| Formula | Space group | Theory | Result |
|---|---|---|---|
| ordered In0.3Ga0.3Al0.4P0.6Sb0.4 | Cm, #8 | DFT-r2SCAN | mean bond length at the In site for 4-fold coordination 2.631 Å; mean bond length at the Ga site for 4-fold coordination 2.486 Å |
| ordered AgIn0.5Ga0.5Se0.5Te1.5 | P1, #1 | DFT-r2SCAN | mean bond length at the In site for 4-fold coordination 2.766 Å |
| YIn2GaAl3N7 | Cm, #8 | DFT-HSE06 | mean bond length at the In site for 4-fold coordination 2.144 Å; mean bond length at the Y site for 4-fold coordination 2.211 Å |
| ordered Al0.75In0.25S | Pm, #6 | DFT-PBEsol | mean bond length at the In site for 4-fold coordination 2.576 Å; mean bond length at the Al site for 4-fold coordination 2.403 Å |